Calculated properties

elementary step SiHF2* + * → SiHF* + F* on Ir(100); harmonic transition-state theory on optB88-vdW//rev-vdW-DF2 (remark: the same calculation in rev-vdW-DF2 missed its lab check on barriers; only an estimate, as no saddle converged; further bonds break past the saddle); log10(kf/s⁻¹) at 200 °C: 4.8; log10(kf/s⁻¹) at 300 °C: 6.2; log10(kf/s⁻¹) at 400 °C: 7.2; 300 °C reverse rate constant per site at unit coverages, log10(k/s⁻¹): 12.7
amorphous In-Zn-O with In:Zn = 2:1, In atom (with a share of the trapped electrons; neighbours O at 2.08, 2.18, 2.24 and 2.50 Å; nearest metal In at 2.88 Å; 1.33 Å from the defect) at an O vacancy (charge 0; the missing O was bonded to 3 In; nearest metals In at 1.3 Å, In at 1.7 Å, In at 3.4 Å, Zn at 3.5 Å and In at 3.5 Å); HSE06 on r2SCAN geometries (remark: such values missed their lab check, which had only other elements; a learned potential made the glass; the structure isn't a minimum in HSE06; it may ionize in a larger cell; includes a lasting rearrangement of the glass); ¹¹⁵In nuclear quadrupole coupling constant (C_Q): -273 MHz; asymmetry parameter of the nuclear quadrupole interaction: 0.33
single Mg adatom at a close-packed step of W(110); RPBE (remark: the same calculation in r2SCAN+rVV10 missed its lab check on metal adatoms); step-foot adsorption energy, E_ads = E(slab+atom) − E(slab) − E(atom): -2.272 eV
Y-doped wurtzite AlN with Y on 33.3% of cation sites, (0001) film, 0% biaxial strain, Al32Y16N48 SQS cell, homogeneous polarization switching via the h-BN-like structure; GGA-PBEsol (remark: the same calculation in r2SCAN+rVV10 missed its lab check; real films switch at far lower fields); intrinsic coercive field from the maximum slope of the switching path, forward: 26.8 MV/cm; ideal coercive field from the steepest point of the switching energy profile, backward: 27.1 MV/cm
initially bare Si(111), with adatoms and rest atoms (2×2), after adsorbing 5.9 HCl per nm², 1.53 nm² cell; r2SCAN+rVV10 (remark: a rebuilt layer, which a real surface needn't reach; from a provisional projection); H-Si ICOHP (avg.), added H attached to 1 Si: -6.06 eV; average covalent bond order ICOBI between H and Si for newly added H bonded to 1 Si: 0.94
monoclinic zirconia (P21/c), Ca_Zr–Cl_O center, charge -2, spin 1/2, on the O site with 3 Zr at a mean 2.09 Å, about C1 symmetry, nucleus: Zr with 6 O at 2.05 to 2.29 Å and 1 Cl at 2.47 Å, with the most spin; r2SCAN on HSE06 geometries; net spin within the atom's Voronoi cell: 0.356 electrons
gas-phase reaction of HfI4 with (CH3)3CNH2 to form Hf((CH3)3CNH)I3 by proton transfer and HI elimination; PW6B95-D3(BJ)//ωB97X-D3(BJ) (remark: the same calculation in ωB97M-V missed its lab check on activation energies); ΔH‡(298 K) relative to separated reactants on the singlet surface: 48.0 kJ/mol
beta-Si3N4 (P63/m), Si on N's site next to Ti on Si's site, charge +3, spin 1, on the N site with 3 Si at a mean 1.74 Å, about Cs symmetry, nucleus: Si with 4 N at 1.70 to 1.76 Å, 2.8 Å from the atom with the most spin; PBEsol on HSE06 geometries; net spin within the atom's Voronoi cell: 0.012 electrons
reaction CoCp(CO)2* → CoCp(CO)* + CO* on Si-terminated CoSi2(111) precovered with 6.1 I per nm², lateral cell area: 1.49 nm²; rev-vdW-DF2 (remark: this method missed its lab check on clean surfaces' barriers; the layer rearranges into a higher form than its reference, and a lower one may exist; the search may have missed a lower arrangement of the layer; it binds differently on the clean surface); ΔETS relative to the clean surface (gas-phase reference for both): 1.28 eV
zinc blende cadmium telluride (F-43m), In_Cd–V_Cd center, charge -1, atom: Te with 1 In at 2.77 Å and 2 Cd at 2.83 Å, 2.6 Å from the defect; PBEsol ΔSCF on r2SCAN geometries (remark: such values missed their lab check, which had only other elements); ΔBE(Te 3d) vs. defect-free bulk: -0.29 eV
CaF2 (Fm-3m), O on F's site next to interstitial F, charge 0, C3v symmetry, local vibrational mode: the only one found about its light atoms, mainly a stretch of F-O; r²SCAN (remark: the ground state's spin is unsure; the defect has a further local mode, which wasn't calculated); fractional contribution of the defect's oxygen atom to the kinetic energy of the mode: 0.55; fractional contribution of the defect's fluorine atom to the kinetic energy of the mode: 0.45; angle of the mode eigenvector to a ⟨111⟩ axis at the defect's oxygen atom: 0 °
interstitial O at the interfaces of SiO2 on both polar surfaces of Al0.25Ga0.75N, 0.4 Å into the amorphous SiO2 from interface 2, the N face, (000-1), of Al0.25Ga0.75N against SiO2, bonded to 1 N + 1 Si at charge +1, bonded to 1 Al + 1 Ga + 1 Si at charge -2, Fermi level at the VBM of Al0.25Ga0.75N, against O2 molecules; HSE (remark: one site in one model; not converged with the cell's size; not checked against measurements); defect formation energy E_f for q = -2: 6.16 eV
a-SiO2-coated MoS2 monolayer, Mo atom (bonded to 1 F at 2.19 Å and 5 S at 2.37 to 2.38 Å; bonded to the added F; 3.0 Å into the monolayer MoS2 from the other interface) at an S vacancy with added 2 F (charge +2; 1.2 Å into the monolayer MoS2 from the interface) in a stack; PBEsol ΔSCF on HSE06+D3(BJ) geometries (remark: atoms' shifts narrowly missed their lab check; one small model of the interface; a final state kept from drawing electrons into an empty level); Mo 3d chemical shift relative to the same atom in the absence of the defect: 1.15 eV; initial-state contribution to the Mo 3d core-level shift relative to the same atom without the defect: 1.25 eV; ΔEB^final(Mo 3d), screening term only, vs. the same atom without the defect: -0.10 eV
calcium-doped tetragonal Hf0.25Zr0.75O2 (space group P42/nmc) with Ca on 6.25% of its cation sites and compensating vacancies on 3.12% of its O sites, stress-free, Zr23Hf7Ca2O62 SQS supercell, one configuration; HSE06 on r2SCAN+rVV10 geometries (remark: the same calculation in r2SCAN+rVV10 missed its lab check; the tetragonal cell is distorted, and is tetragonal only on average); relative energy (polar Pca2_1 phase = 0): -23.1 meV per formula unit
SiH2Cl2 on the bare GaSb(110) surface, coverage 0.63 per nm², reacted: split into SiH2Cl (on Sb) and Cl (on Ga), 1 Si-Cl bond opened; RPBE-D3//r2SCAN+rVV10 (remark: the same calculation in r2SCAN+rVV10 missed its lab check; other products may be lower); ΔE_ads, reactive, from the gas phase (exothermic < 0): -0.83 eV
an extra Sn atom in phosphosilicate glass with one P to eight Si, mean over cells' lowest sites; DD-PBE0 on r2SCAN geometries (remark: not checked against measurements; the glass is a bond-switching model; charge or spin leaves the guest in some cells); (+3/+2) charge transition level above the VBM: 1.49 eV